First-principles data

According to DFT (r2SCAN), La2YAl3O9 in P4/mmm, no. 123 (under biaxial strain of +0.75% in the (001) plane) (remark: doubtful) has a hole conductivity effective mass (directional harmonic mean) of 0.941 m_e.